1. LaCoGa6 [P4/mmm], Ge substituting for Ga (next to 2 Co and 3 Ga), 1 in 24: LDA near-Fermi-level density of states (DOS, window half-width ≈ 0.4 eV) 0.394 states/eV per atom
2. G-phase MnAl12, Re-for-Mn substitution, sublattice concentration 1/4: optB88-vdW near-Fermi-level density of states (DOS, window half-width ≈ 0.4 eV) 0.294 states/eV per atom
3. antiperovskite MgCo3C, In-for-Mg substitution, with 25% indium: PBEsol+SOC near-Fermi-level density of states (DOS, window half-width ≈ 0.4 eV) 0.954 states/eV per atom, total spin magnetic moment of the cell 3.257 μB, max. atomic spin moment ms 0.303 μB, highest atom-resolved orbital moment mL in absolute value 0.036 μB
4. Ti2TaCu6 [P6/mmm], Li-for-Cu substitution, with 16.7% lithium: WC near-Fermi-level density of states (DOS, window half-width ≈ 0.4 eV) 0.613 states/eV per atom
5. Al2AsSb [R-3m]: LAK near-Fermi-level density of states (DOS, window half-width ≈ 0.4 eV) 0.329 states/eV per atom
6. Ba3Zr2TaO9 [P-3m1], neutral O-site vacancy (next to 2 Zr), 30-atom simulation cell: r²SCAN near-Fermi-level density of states (DOS, window half-width ≈ 0.4 eV) 0.240 states/eV per atom
7. MgRh3B [Amm2], neutral B self-interstitial, 30-atom simulation cell: HSE06 near-Fermi-level density of states (DOS, window half-width ≈ 0.4 eV) 0.453 states/eV per atom
8. Sr2Ni4Mg5Zn [Cmmm]: r²SCAN near-Fermi-level density of states (DOS, window half-width ≈ 0.4 eV) 0.530 states/eV per atom, G_VRH 28.83 GPa, E_VRH 73.52 GPa, isotropic Poisson ratio (VRH) 0.275, longitudinal wave velocity of the polycrystalline aggregate 4.721 km/s, aggregate shear-wave velocity VS 2.630 km/s
9. V3Al [Fm-3m], neutral Al-site vacancy, 32-atom simulation cell: PBEsol (remark: doubtful: the average over energy may be far from the value at the Fermi level itself, and can even change the other way) near-Fermi-level density of states (DOS, window half-width ≈ 0.4 eV) 1.148 states/eV per atom
10. Sc2Cu4Al5Ga [Cmmm]: mBEEF near-Fermi-level density of states (DOS, window half-width ≈ 0.4 eV) 0.289 states/eV per atom
11. PbSi8C [Cm]: r²SCAN near-Fermi-level density of states (DOS, window half-width ≈ 0.4 eV) 0.171 states/eV per atom
12. Ti3PtSe6 [R-3]: r²SCAN (remark: doubtful: the average over energy may be far from the value at the Fermi level itself, and can even change the other way) near-Fermi-level density of states (DOS, window half-width ≈ 0.4 eV) 0.506 states/eV per atom